Simulation summary

1. hydroxylated monoclinic HfO2(-111), with 2.3 terminal OH and 2.3 bridging OH per nm², I atom (bonded to C, and to Hf of the surface) of intact adsorbed EtI, coverage 0.76 per nm²: PBEsol ΔSCF on r2SCAN+rVV10 geometries (remark: not checked against measurements) core-level I 3d5/2 binding-energy shift (relative to I bonded to C in gaseous EtI) -0.40 eV
2. Ru(0001), with a quarter layer of O in hcp hollows (2×2), I atom (bonded to Si, and to Ru of the surface) of intact adsorbed SiH2I2, coverage 0.99 per nm²: RPBE ΔSCF on r2SCAN+rVV10 geometries (remark: not checked against measurements; at best metastable, as a reacted form is lower) I 3d5/2 core-electron binding energy shift (ΔCEBE) relative to I bound to Si in an isolated SiH₂I₂ molecule once the adsorbate-free substrate's work function is added -2.12 eV